Computed values

formula  space group  case  theory  remark  shortest Zn–O bond length, q = +1 [Å]  off-centre displacement of the Zn atom at charge +1 [Å]
ordered Hf₀.₅Zr₀.₅O₂  P2₁  substitutional Zn impurity at the Hf site (Zn_Hf), ordered alloy  r2SCAN meta-GGA  this charge state isn't settled  1.97  0.42